We ran r2SCAN meta-GGA on Mo3Cr (space group Immm) (+1% biaxial strain in the (001) plane) and found that its longest Mo bond length in the first coordination shell is 2.700 Å and its εzz (z normal to the (001) plane) is -0.975 %.